DFT results

With DFT (PBE), we obtain for hexagonal Gd₃Sc₃IrPd₂ (space group P6̄2m) a density of 8.07 g/cm³, an energy above competing phases of 13 meV/atom, a cohesive energy of 4.91 eV/atom and a states at Fermi level of 1.21 per eV per atom.
With DFT (r2SCAN), we obtain for orthorhombic Nb₃WB₄ (space group Amm2) a density of 9.46 g/cm³, an energy above competing phases of -6 meV/atom, a cohesive energy of 7.25 eV/atom and a states at Fermi level of 0.29 per eV per atom.
With optB86b-vdW, we obtain for hexagonal HgAs₂O₃ (space group P6/mmm) a density of 4.80 g/cm³ and an energy above competing phases of 157 meV/atom.
Calculations on tetragonal Li₄O(OH)₂ (space group I4/mmm) with DFT (r2SCAN) yield a density of 1.72 g/cm³, an energy above competing phases of 12 meV/atom and a cohesive energy of 3.91 eV/atom.
With r2SCAN+rVV10, we obtain for monoclinic AcAlN₂ (space group P2₁/c) a density of 7.57 g/cm³, an energy above competing phases of 28 meV/atom and a cohesive energy of 5.82 eV/atom.
Calculations on Ni2Th3N5 (space group Immm) with DFT (r2SCAN) yield a density of 10.79 g/cm³, an energy above competing phases of -15 meV/atom, a cohesive energy of 6.42 eV/atom and a states at Fermi level of 0.19 per eV per atom.
With DFT (r2SCAN), we obtain for tetragonal ThHfSi (space group I4/mmm) a density of 10.31 g/cm³, a cohesive energy of 6.23 eV/atom and a states at Fermi level of 1.067 per eV per atom.
Calculations on tetragonal ErNiSb₂ (space group P4/nmm) with DFT (r2SCAN) yield a density of 8.98 g/cm³, an energy above competing phases of 74 meV/atom and a states at Fermi level of 0.56 per eV per atom.
Calculations on ThMgSb (space group I4/mmm) with DFT (PBE) yield a density of 7.74 g/cm³, an energy above competing phases of 39 meV/atom, a cohesive energy of 4.06 eV/atom and a states at Fermi level of 0.79 per eV per atom.
With DFT (r2SCAN), we obtain for tetragonal BaO₂ a density of 5.65 g/cm³ and a cohesive energy of 4.66 eV/atom. Experiment gives BaO2 (I4/mmm) a density of 5.43 g/cm³ (tetragonal).
Calculations on orthorhombic YZr₂AlN (space group Cmcm) with DFT (r2SCAN) yield a density of 5.52 g/cm³, an energy above competing phases of 101 meV/atom, a cohesive energy of 5.76 eV/atom and a states at Fermi level of 0.69 per eV per atom.
With r2SCAN+U, we obtain for rhombohedral SrLaNi₂O₆ (space group R32) a density of 6.53 g/cm³, an energy above competing phases of 57 meV/atom and a states at Fermi level of 0.23 per eV per atom.